Simulation summary

DFT-r2SCAN gives ZrTa3O6 in R-3 a ΔHf of -2.87 eV atom⁻¹.

r²SCAN+rVV10 predicts that W₃RbTe₃ in P6₃/m, No. 176 (without spin polarization) has a ΔHf of -0.39 eV atom⁻¹.